amorphous In-Ga-Zn-O (In:Ga:Zn = 1:1:2), Zn atom (bonded to 4 O; 3.97 Å from the defect) at an O vacancy (charge +2; the missing O was bonded to 2 In and 2 Zn; nearest metals Zn at 2.1 Å, In at 2.1 Å, In at 2.5 Å, Zn at 2.7 Å and Zn at 3.3 Å) by r²SCAN (remark: such values missed their lab check; a learned potential made the glass) => C_Q(⁶⁷Zn) -18.6 MHz, EFG asymmetry parameter η 0.43
the gas-phase dissociation GeH2(vinyl) → GeH(vinyl) + H by ωB97M-V//ωB97X-D3(BJ) (remark: not checked against measurements) => ΔE_diss(0 K) 2.24 eV